| Formula | Symmetry | Method | Remark | ΔE_mix vs. P-3 SrAl2Ge2O8 and P-3 SrGa2Ge2O8 [meV per atom] |
|---|---|---|---|---|
| GaAlSrGe2O8 | #143 | WC | doubtful: it includes the strain energy of another functional's geometry | 2.742 |